Calculated properties

According to DFT (r2SCAN), a (1 1 0) slab of RuTi3 (space group Fm-3m, #225) (6.6 Å thick film) has a surface energy per unit area of 2.13 J/m2.

At the vdW-DF-cx level, AuNb2 (space group Fmmm, #69) shows a calculated band-gap energy of 0.00 eV.

According to DFT (r2SCAN), RuLuNaH6 (space group F-43m, #216) has a unit-cell edge length a of 6.886 angstrom.

At the optB88-vdW level, rhodium-site gold (Au(Rh)) in Rh3V (space group Pm-3m, #221) (on 1 of 24 sublattice sites) (remark: doubtful: it includes the strain energy of another functional's geometry) shows a substitutional energy of 0.82 eV.

At the SOGGA level, Zn substituting for Pt in La4Pt (space group I4/m) (1 in 5) shows a substitutional energy of 1.36 eV.

At the MACE-MPA-0 (machine-learned potential) level, Ta2RuNiSi2 (space group R3m) shows a lowest zone-center optical phonon frequency (negative if imaginary) of 83.03 1/cm.

According to PBEsol+DMFT, Mo2C (space group P-31m, #162) has a largest long-lived d-shell local moment in the paramagnetic state of 0.097 Bohr magnetons and a largest instantaneous d-shell magnetic moment of 1.747 Bohr magnetons.

According to r²SCAN+D3(BJ), SiS2 (space group P2_1/c, #14) has a unit-cell edge length a of 6.192 angstrom, a lattice constant b of 7.801 angstrom and a c of 5.841 angstrom.

At the SG4 level, rhodium-site silver (Ag(Rh)) in In3PdRh2Mg3 (space group P-62m, #189) (on 1 of 6 sublattice sites) shows an electronic density of states near the Fermi level (within about 0.4 eV) of 0.431 states/eV per atom.

According to HISS, a (1 0 0) slab of Cd5S3Te2 (space group Imm2, #44) (8.6 Å thick film) (remark: doubtful: it includes the strain energy of another functional's geometry) has a surface energy per unit area of 0.31 J/m2.

According to DFT-PBEsol, Lu substituting for Np in NpCuPO (space group P4/nmm) (1 in 8) has an electronic density of states near the Fermi level (within about 0.4 eV) of 1.152 states/eV per atom, a spin polarisation of the electronic states near the Fermi level of 91.86 %, a net spin magnetic moment per cell of 20.63 Bohr magnetons and a largest local magnetic moment (spin contribution) of 2.636 Bohr magnetons.

According to DFT (r2SCAN), zinc-site aluminum (Al(Zn)) (site 5 of 5) in Zn5Mg2S6Se (space group R3m, #160) (on 1 of 15 sublattice sites) has a substitutional energy of 1.36 eV.

At the hybrid DFT (HSE06) level, a (1 0 0) slab of InAu2Ni (space group I4/mmm, #139) (6.1 Å thick film) shows a vacuum work function of 4.69 eV.

According to MGGAC, double perovskite TbNaCs2Cl6 has a calculated energy of the lowest unoccupied state relative to the highest occupied state of 2.004 eV.

At the hybrid DFT (HSE06) level, a neutral Ir interstitial in Ir2HgO6 (space group P-31m) (27-atom cell) (remark: doubtful: a missing or small moment may come from starting with too little spin, or none) shows a net spin magnetic moment per cell of 3.48 Bohr magnetons and a largest local magnetic moment (spin contribution) of 0.429 Bohr magnetons.

According to rev-vdW-DF2, Mo4Se3Te5 (space group Cm, #8) has a mean atomic volume of 23.7 Å3/atom.

At the DFT (r2SCAN) level, Ti substituting for Ge in Fe2CoGe (space group F-43m) (1 in 8) (remark: doubtful) shows an electronic density of states near the Fermi level (within about 0.4 eV) of 0.626 states/eV per atom, a spin polarisation of the electronic states near the Fermi level of -38.16 %, a net spin magnetic moment per cell of 47.48 Bohr magnetons and a largest local magnetic moment (spin contribution) of 2.956 Bohr magnetons.

According to DFT-PBEsol, the (11-20) surface of Cr2MoVN4 (space group P-6m2) (6.9 Å film) (remark: doubtful) has a calculated band-gap energy of 0.00 eV.

According to r²SCANh, a neutral Si-on-Ge antisite (site 7 of 7) in Ge7Si5 (space group Pm) (24-atom cell) has a calculated widest DOS gap near the Fermi level E_F of 1.150 eV and a calculated energy of the lowest unoccupied state relative to the highest occupied state of 1.150 eV.

According to HSE12s, a (1 0 0) slab of Cd5STe4 (space group I-4m2, #119) (6.8 Å thick film) has a calculated band-gap energy of 1.95 eV.

According to HSE12s, a (0 0 1) slab of MgSi2O5 (space group Cmcm, #63) (9.6 Å thick film) has a valence band maximum below the vacuum level of 8.76 eV.

At the hybrid DFT (HSE06) level, a neutral Mg interstitial in RbMgH2F (space group P4/mmm) (40-atom cell, from the pure elements) (remark: doubtful: it includes the strain energy of another functional's geometry) shows an E_f of 5.27 eV.

At the r²SCAN+rVV10 level, a (0 1 0) slab of MnCa5P4 (space group Cm, #8) (8.1 Å thick film) (remark: not the ground state) shows a magnetic moment per atom of 0.40 μB/atom.

At the DFT (r2SCAN) level, a (1 0 0) slab of Cr2YbSi2 (space group I4/mmm, #139) (3.7 Å thick film) (remark: doubtful) shows a vacuum work function of 3.74 eV.

At the DFT-PBEsol level, a (1 1 0) slab of GaIn3Mg4 (space group P4/mmm, #123) (9.1 Å thick film) shows a vacuum work function of 3.96 eV.

At the PET-OMAD-S (machine-learned potential) level, ZnHg3S2TeSe (space group Imm2) shows a formation enthalpy of -0.26 eV per atom.

At the hybrid DFT (HSE06) level, titanium-site ruthenium (Ru(Ti)) in Ti2C (space group I4_1/amd, #141) (on 1 of 16 sublattice sites) shows an electronic density of states near the Fermi level (within about 0.4 eV) of 0.473 states/eV per atom.

At the vdW-DF-C09 level, yttrium-site titanium (Ti(Y)) in YBaF5 (space group P4/mmm, #123) (on 1 of 4 sublattice sites) shows a net spin magnetic moment per cell of 1 Bohr magnetons and a largest local magnetic moment (spin contribution) of 0.934 Bohr magnetons.

At the GW (G0W0@r²SCAN) level, a neutral tellurium interstitial (Te(i)) in Cd6SSe2Te3 (space group Pmm2, #25) (cell size N_atoms = 24) shows a calculated widest DOS gap near the Fermi level E_F of 1.349 eV and a calculated energy of the lowest unoccupied state relative to the highest occupied state of 1.349 eV.

According to DFT (LDA), cadmium-site aluminum (Al(Cd)) in Hg2CdMgTe4 (space group R3m, #160) (on 1 of 4 sublattice sites) (remark: doubtful: it includes the strain energy of another functional's geometry) has a substitutional energy of 0.35 eV.

At the EAM (force field) level, a (0 0 1) slab of Mo3Ta2 (space group P4/mmm, #123) (8.0 Å thick film) shows a surface energy per unit area of 2.31 J/m2.

According to hybrid DFT (HSE06), the (001) surface of KFeCl4 (space group P21/c) (9.7 Å film) has a largest local magnetic moment (spin contribution) of 4.042 Bohr magnetons.